{"formula": "Ti3Ta2NbRu6", "sg": "P4mm", "case": "neutral V_Ru (next to 2 Nb and 6 Ti), relative to the pure elements, supercell of 24 atoms", "xc": "TM", "remark": "doubtful: it includes the strain energy of another functional's geometry", "energy of formation [eV]": 2.1}
{"formula": "Hf4TaNb3N8", "sg": "Pm", "case": "neutral Ta_Nb (site 3 of 3), relative to the pure elements, supercell of 32 atoms", "xc": "DFT (r2SCAN)", "energy of formation [eV]": 0.1}
{"formula": "In4Al3Sb7", "sg": "Cm", "case": "neutral O_i, relative to the pure elements, supercell of 42 atoms", "xc": "hybrid DFT (HSE06)", "remark": "doubtful: it includes the strain energy of another functional's geometry", "energy of formation [eV]": -1.8}
{"formula": "Ga6AsSb5", "sg": "C2", "case": "neutral Sb_Ga (site 3 of 3), relative to the pure elements, supercell of 36 atoms", "xc": "SevenNet-0 (machine-learned potential)", "energy of formation [eV]": 0.9}